First-principles data

Task: estimate the PBEsol result for GeV3C3Sn [Amm2].
Answer: lowest Γ-point phonon frequency excluding acoustic modes (imaginary reported as negative) 67.19 cm⁻¹

Task: estimate the PBEsol result for ordered Zr2Ge0.5Si0.5 [I422, No. 97] ((100)-plane biaxial strain: -3%).
Answer: DOS within ~0.2 eV of E_F 0.474 states/eV per atom, E(ε) − E(0) 30.71 meV per atom and mean in-plane stress (negative in compression) -8.950 GPa

Task: estimate the r2SCAN+rVV10 result for Cd2MgS2Te [I-4m2, No. 119].
Answer: formation energy per atom -0.98 eV/atom

Q: What does MACE-MPA-0 (machine-learned potential) give for TaNiGe [P-6m2, No. 187]?
A: The volume per atom is 14.2 Å3/atom.

Q: What does MACE-MPA-0 (machine-learned potential) give for CuInAlGa3O8 [R3m, No. 160]?
A: The shear modulus (VRH average) is 60.16 GPa, the modulus of elasticity (Hill average) is 159.9 GPa, the frequency of the highest optical mode at Γ in the computed cell is 671.0 cm⁻¹, the energy of mixing ΔE_mix (reference states: CuInAl4O8 and CuInGa4O8, both in space group F-43m) is 3.907 meV per atom, the ν (Hill average) is 0.329 and the polycrystalline longitudinal elastic wave velocity v_l is 6.362 km/s.

Q: What does r2SCAN give for W2RhNi [Pmm2, No. 25]?
A: The volume per atom is 13.9 Å3/atom.

Task: estimate the PET-MAD-S 1.6 (machine-learned potential) result for GaScAl3N5 [P1].
Answer: formation energy per atom -1.45 eV/atom

Task: estimate the LDA result for Cu2GeS3 [Imm2, No. 44].
Answer: volume per atom 17.5 Å3/atom

Q: What does PBEsol give for Ag2InGaSeTe3 [P1] (at 6 GPa) (remark: without LO-TO splitting)?
A: The maximum zone-center phonon frequency (no LO-TO splitting) is 260 cm⁻¹.

Q: What does PBEsol give for WIr2 [Cmcm, No. 63] (using the WNi2 cell parameters)?
A: The calculated band gap E_g is 0.00 eV.

Task: estimate the MACE-MPA-0 (machine-learned potential) result for CuAl5 [P-62m, No. 189].
Answer: volume per atom 15.6 Å3/atom

Q: What does PBEsol give for SrPt3Sn2 [P6/mmm, No. 191]?
A: The volume per atom is 20.7 Å3/atom.

Task: estimate the PET-OMat-S (machine-learned potential) result for hcp Ag ((11-20)-plane biaxial strain: -1%).
Answer: E(ε) − E(0) 1.144 meV per atom and mean in-plane stress (negative in compression) -1.018 GPa

Q: What does r2SCAN give for ordered InP0.8Sb0.2 [R3m, No. 160]?
A: The unit-cell parameter a is 4.263 Å, the unit-cell parameter c is 52.44 Å, the crystallographic density D_x is 4.947 g/cm^3 and the avg. NN distance r_NN is 2.580 Å.

Q: What does r2SCAN give for NbMo2Si6 [C222, No. 21] ((001)-plane biaxial strain: +1%) (remark: without LO-TO splitting)?
A: The maximum zone-center phonon frequency (no LO-TO splitting) is 422 cm⁻¹.

Task: estimate the r2SCAN result for CdAl4As4S [R3m, No. 160] ((10-10)-plane biaxial strain: -0.5%) (remark: without LO-TO splitting).
Answer: maximum zone-center phonon frequency (no LO-TO splitting) 461 cm⁻¹